Sc2InGaAl4O12 (#1) | GGA-PBE (remark: doubtful: it includes the strain energy of another functional's geometry) | mixing energy relative to ScGaAl2O6 and ScInAl2O6 in the Cm structure 1.145 meV atom⁻¹